crystal  system  functional  remark  result
α-PbO2-type TiO2 with 4 Sc for Ti and 4 Ta for Ti in 8 formula units  lowest arrangement found, stress-free, space group P2/c  HSE06 on r2SCAN+rVV10 geometries  not checked against measurements; the α-PbO2-type cell's phonons weren't tested  calculated energy gap 5.8 eV
ilmenite modification of SrTiO₃  R3̄, stress-free  HSE06 on r2SCAN+rVV10 geometries  not checked against measurements; the ilmenite-type cell's phonons weren't tested  calculated energy gap 5.5 eV
polar orthorhombic (Pca21) ZrO2 with Y on 6.25% of the cation sites and compensating vacancies on 1.56% of the O sites  (001) film at +1% biaxial strain, one quasi-random Zr30Y2O63 cell, uniform polarization reversal with oxygen crossing the cation planes, through Pbcm  HSE06 on r2SCAN+rVV10 geometries  -  calculated energy gap (at the transition state) 4.6 eV
wurtzite Al0.67Sc0.33N with O on 12.5% of the anion sites and compensating vacancies on 4.17% of the cation sites  stress-free, one quasi-random Al30Sc16N42O6 cell, lowest unconstrained path found for polarization reversal in 48 formula units  HSE06 on r2SCAN+rVV10 geometries  -  calculated energy gap (at the transition state) 4.1 eV
tetragonal ZrO₂ (P42/nmc) whose cation sites are 3.12% La and 3.12% Gd and whose O sites are 1.56% vacant for charge compensation  cell and ions relaxed to zero stress, single Zr₃₀LaGdO₆₃ SQS cell  DFT (PBEsol)  not checked against measurements; 4f levels left out  calculated energy gap (counting any defect levels) 3.9 eV
multilayer MoSe₂ (N = 4 layers) in AbA/BcB/CaC/AbA registry  stacking written from the bottom layer up, anion sites capitalized  HSE06 on r2SCAN+rVV10 geometries  not checked against measurements  calculated energy gap 1.5 eV
180° domain boundary on (213̄0) in wurtzite GaN  IDB* model, kink interval 2½ cells, step mechanism: kink motion, biaxial strain (in the plane perpendicular to the polarization axis): +4%  HSE06 on r2SCAN+rVV10 geometries  not checked against measurements; small changes of the gap are unreliable  calculated energy gap (of a single domain, on the supercell's k-mesh) 2.7 eV; calculated energy gap (with the walls, on the supercell's k-mesh) 2.6 eV; ΔE_VBM relative to a single domain 0.03 eV; CBM relative to the single-domain CBM 0.00 eV
non-polar orthorhombic (Pbcn) HfO2 with Ti on 6.25% of the cation sites  clamped to the polar phase's (111) plane at +1% biaxial strain, in its own lowest orientation, one quasi-random Hf30Ti2O64 cell  r2SCAN+rVV10  not checked against measurements  calculated energy gap (counting any defect levels) 3.9 eV
polar orthorhombic Hf₀.₅Zr₀.₅O₂ (space group 29) with cation-site Lu at 6.25% and compensating O vacancies on 1.56% of the O sublattice  cell and ions relaxed to zero stress, single Hf₁₅Zr₁₅Lu₂O₆₃ SQS cell  HSE06 on r2SCAN+rVV10 geometries  not checked against measurements  calculated energy gap (counting any defect levels) 4.9 eV
180° domain boundary on (112̄0) in wurtzite SiC  armchair IDB, +4% biaxial strain in the c-plane  r2SCAN+rVV10  not checked against measurements; small changes of the gap are unreliable  calculated energy gap (of a single domain, on the supercell's k-mesh) 2.6 eV; calculated energy gap (with the walls, on the supercell's k-mesh) 2.5 eV; ΔE_VBM relative to a single domain 0.09 eV; CBM relative to the single-domain CBM 0.02 eV
monoclinic (P21/c) ZrO2 with Si on 18.8% of the cation sites  stress-free, one quasi-random Zr26Si6O64 cell  DFT-LDA  not checked against measurements; the monoclinic phase is strongly distorted; a more distorted form of the stress-free monoclinic phase is lower  calculated energy gap (counting any defect levels) 3.3 eV
tetragonal ZrO₂:Al,V (P42/nmc, 9.38% Al and 9.38% V relative to all cations)  cell and ions relaxed to zero stress, single Zr₂₆Al₃V₃O₆₄ SQS cell  HSE06 on r2SCAN+rVV10 geometries  not checked against measurements; the tetragonal cell is distorted, and is tetragonal only on average  calculated energy gap (counting any defect levels) 3.8 eV